First-principles data

KBC in P-6m2 was studied in DFT (r2SCAN), where its second-order elastic constant C33 equals 263.6 GPa, its second-order elastic constant C44 equals 49.41 GPa, its Poisson's ratio νH in the Hill approximation equals 0.184, its polycrystalline longitudinal sound velocity equals 9.406 km/s, its S-wave velocity of the polycrystalline material equals 5.851 km/s and its ΘD (elastic) equals 849.0 K.
HfNbN2 in P-6m2 (1 + 1 superlattice) was studied in DFT (r2SCAN), where its ρλ along the c-axis equals 8.705 10⁻¹⁶ Ω m².
Within PET-OMat-S (machine-learned potential), PtNi3 in R-3m (under +3% shear between [1-100] and [0001]) is found to have a strain energy per atom of 2.928 meV per atom and a σ_shear of 2.606 GPa.
Cu4ZnGe2 in P4/mmm was studied in hybrid DFT (HSE06), where its electronic density of states near the Fermi level (within about 0.2 eV) equals 0.218 states/eV per atom.
Within PET-OMat-S (machine-learned potential), CoPd3Si8 in Cmmm is found to have a wavenumber of the lowest-lying optical phonon at the Brillouin zone centre (negative if imaginary) of 26.26 cm⁻¹.
Within DFT (LDA), Ti3Mn2Fe in P4/mmm is found to have a total magnetic moment per atom of 0.00 μB per atom.
Zr2Pt2GePb in R3m was studied in DFT (r2SCAN), where its static k value equals 21.2.
Within hybrid DFT (HSE06), ScHf2N in Cmmm is found to have an electronic density of states near the Fermi level (within about 0.2 eV) of 0.547 states/eV per atom, an average vF of 4.280 10⁵ m/s, a G_Hill of 55.72 GPa, a polycrystalline Young's modulus (Hill) of 145.2 GPa, a Poisson's ratio νH in the Hill approximation of 0.303 and a polycrystalline longitudinal sound velocity of 4.514 km/s.
C15 NbCo2 in Fd-3m ((001) in-plane biaxial strain of +1%) was studied in OFR2, where its electronic density of states near the Fermi level (within about 0.2 eV) equals 1.561 states/eV per atom, its strain energy per atom equals 2.699 meV per atom and its average in-plane stress (tensile positive) equals 3.897 GPa.
BaSrAu4Ag2Zn4 in C2/m (at 6 GPa) was studied in DFT-PBEsol, where its volume equals 19.2 Å³/atom.
InMgF3 in Pm-3m was studied in DFT-PBEsol (remark: without LO-TO splitting), where its highest-frequency Γ mode without LO–TO splitting equals 401 cm⁻¹.
Sn2GaSbS5 in R3m was studied in r2SCAN+rVV10 (remark: doubtful: it relaxed to a cell whose proportions differ from the given one's by over 8%; without LO-TO splitting), where its highest-frequency Γ mode without LO–TO splitting equals 330 cm⁻¹.
rhombohedral aluminum carbide (under +3.38% shear between [1-100] and [0001]) was studied in DFT (LDA), where its strain energy per atom equals 4.412 meV per atom and its σ_shear equals 3.733 GPa.
Sc4Al3InO12 in P-1 was studied in SevenNet-0+D3(BJ) (machine-learned potential), where its volume equals 10.0 Å³/atom.
YAgSeS in P3m1 (SL with (m, n) = (1, 1)) was studied in DFT (LDA), where its harmonic average of the effective mass of holes over crystal directions equals 0.368 m_e.
Hf2ZnN in Cmcm was studied in DFT-PBEsol (remark: without LO-TO splitting), where its highest-frequency Γ mode without LO–TO splitting equals 569 cm⁻¹.
Zr2NbIr in Ama2 was studied in DFT-PBEsol (remark: without LO-TO splitting), where its highest-frequency Γ mode without LO–TO splitting equals 272 cm⁻¹.
Within SevenNet-0 (machine-learned potential), CoPd5 in P-62m is found to have a wavenumber of the lowest-lying optical phonon at the Brillouin zone centre (negative if imaginary) of 82.27 cm⁻¹.
PdGe in P213 (at 5 GPa) was studied in DFT (r2SCAN), where its electronic density of states near the Fermi level (within about 0.2 eV) equals 0.306 states/eV per atom.
Within DD-RSH-CAM, MgNiO2 in Pmmm (-3% uniaxial strain along [001]) is found to have a calculated energy band gap of 5.47 eV.
Within vdW-DF-C09, SrLaNaSSe2 in Cmcm is found to have a calculated lowest direct band-gap energy E_dir of 2.084 eV.
SnGePAs in R3m was studied in PET-OMat-S (machine-learned potential), where its volume equals 25.8 Å³/atom.
Within DFT (r2SCAN), BeCd2HgSe4 in Pmm2 is found to have a wavenumber of the lowest-lying optical phonon at the Brillouin zone centre (negative if imaginary) of 23.87 cm⁻¹, a lattice thermal conductivity (κxx + κyy + κzz)/3 at room temperature of 1.695 W m⁻¹ K⁻¹ and an isotropic average of the lattice thermal conductivity tensor at room temperature in the absence of isotopic disorder of 1.713 W m⁻¹ K⁻¹.
CaSbO2Cl in P21/m was studied in r2SCAN+D3(BJ), where its electron effective mass m* equals 0.83 m_e.